DFT results

clean Si(111)-2×2 with adatoms, band of the symmetric Si-H stretch of SiH2 bonded to C and Si (one mode per cell) at the reacting site after the step SiH3CH3(g) → SiH2CH3* + H* (at an adatom and the nearest rest atom (bare Si and bare Si)), computational cell 1.5 nm² in area | r2SCAN+rVV10 (remark: the product may have lower forms) | harmonic frequency ω 2173 cm^-1 | band position with Morse anharmonic correction 2094 cm^-1 | harmonic vibrational frequency upon H-to-D isotopic substitution 1555 cm^-1